Simulation summary

Crystal, Space group, System, Theory, Result
Be3Zn2SeTe4, R3m, -1.5% uniaxial strain along [11-20], SG4, "E_strained − E_unstrained 1.500 meV atom⁻¹; σ (uniaxial, tension positive) -1.351 GPa"
MgAl2O4 spinel, Fd-3m, -2% biaxial strain in the (110) plane, GGA-PBEsol, E_strained − E_unstrained 9.856 meV atom⁻¹; ⟨σ∥⟩ (tension positive) -8.087 GPa
SiSn, P63mc, -2% biaxial strain in the (0001) plane, r²SCAN, E_strained − E_unstrained 10.74 meV atom⁻¹; ⟨σ∥⟩ (tension positive) -3.263 GPa
WMo3S8, P-6m2, +1.12% shear strain between [1-100] and [0001], rVV10, E_strained − E_unstrained 0.101 meV atom⁻¹; shear component of the stress tensor 0.155 GPa
GaB3Sb2As2, Cm, +2% uniaxial strain along [010], r²SCAN, "E_strained − E_unstrained 3.979 meV atom⁻¹; σ (uniaxial, tension positive) 3.451 GPa"
Pb5S4Te, R-3m, -1% biaxial strain in the (11-20) plane, r²SCAN, E_strained − E_unstrained 1.794 meV atom⁻¹; ⟨σ∥⟩ (tension positive) -1.037 GPa
BaSiF6, Fm-3m, +1.5% biaxial strain in the (001) plane, GGA-PBEsol, E_strained − E_unstrained 3.305 meV atom⁻¹; ⟨σ∥⟩ (tension positive) 1.721 GPa
ScGaAl2N4, Pmm2, +3% biaxial strain in the (001) plane, PET-OMat-S (machine-learned potential), E_strained − E_unstrained 12.67 meV atom⁻¹; ⟨σ∥⟩ (tension positive) 5.575 GPa
WZ GaAs, -, +6.75% shear strain between [0001] and [11-20], GFN1-xTB (tight binding), E_strained − E_unstrained 8.075 meV atom⁻¹; shear component of the stress tensor 1.623 GPa
Ga2Se2Te, I41md, +1% uniaxial strain along [001], r²SCAN, "E_strained − E_unstrained 0.370 meV atom⁻¹; σ (uniaxial, tension positive) 0.404 GPa"
GaAl2P3, I-4m2, -2% biaxial strain in the (001) plane, r²SCAN, E_strained − E_unstrained 7.731 meV atom⁻¹; ⟨σ∥⟩ (tension positive) -3.058 GPa
Ba2SrW2O9, R-3m, +2.25% shear strain between [1-100] and [0001], GGA-PBEsol, E_strained − E_unstrained 1.193 meV atom⁻¹; shear component of the stress tensor 1.268 GPa
GaAl3P2Bi2, R3m, +0.75% biaxial strain in the (0001) plane, r²SCAN, E_strained − E_unstrained 1.162 meV atom⁻¹; ⟨σ∥⟩ (tension positive) 0.949 GPa
LiCuGa2Se2S2, C2, -2.4% biaxial strain in the (010) plane, PET-OMat-S+D3(BJ) (machine-learned potential), E_strained − E_unstrained 5.464 meV atom⁻¹; ⟨σ∥⟩ (tension positive) -1.807 GPa
Sc3In3Ga2N8, P2/m, -2.4% biaxial strain in the (010) plane, r²SCAN, E_strained − E_unstrained 18.00 meV atom⁻¹; ⟨σ∥⟩ (tension positive) -10.90 GPa
SrMg2N2, P-3m1, -1% biaxial strain in the (0001) plane, PET-OMAD-S+D3(BJ) (machine-learned potential), E_strained − E_unstrained 2.138 meV atom⁻¹; ⟨σ∥⟩ (tension positive) -2.548 GPa
GaAl3N2P2, P3m1, +3% biaxial strain in the (0001) plane, WC, E_strained − E_unstrained 16.67 meV atom⁻¹; ⟨σ∥⟩ (tension positive) 5.544 GPa
Ba2Ag5LaSe5S, Cm, -0.5% biaxial strain in the (010) plane, r²SCAN, E_strained − E_unstrained 0.344 meV atom⁻¹; ⟨σ∥⟩ (tension positive) -0.426 GPa
HfTe, I41md, +6.75% shear strain between [110] and [001], r²SCAN, E_strained − E_unstrained 16.88 meV atom⁻¹; shear component of the stress tensor 3.542 GPa
LaTaO4, Cmc21, -1.5% biaxial strain in the (100) plane, PET-MAD-S 1.6 (machine-learned potential), E_strained − E_unstrained 3.991 meV atom⁻¹; ⟨σ∥⟩ (tension positive) -3.265 GPa
KLi2F3, Immm, +1.6% biaxial strain in the (010) plane, PET-MAD-S 1.6 (machine-learned potential), E_strained − E_unstrained 1.429 meV atom⁻¹; ⟨σ∥⟩ (tension positive) 1.216 GPa
Cs2SiS3, C2/m, -0.75% uniaxial strain along [010], GGA-PBEsol, "E_strained − E_unstrained 0.188 meV atom⁻¹; σ (uniaxial, tension positive) -0.252 GPa"
SrSiO3, Pm-3m, -1.6% uniaxial strain along [110], LDA, "E_strained − E_unstrained 3.422 meV atom⁻¹; σ (uniaxial, tension positive) -7.287 GPa"
InGaN2, P3m1, -2% uniaxial strain along [0001], GGA-PBEsol, "E_strained − E_unstrained 4.532 meV atom⁻¹; σ (uniaxial, tension positive) -5.075 GPa"